tetragonal PrCoSi [No. 129]; LDA+SOC (remark: 4f moments left out); magnetization M: 0.06 μB/atom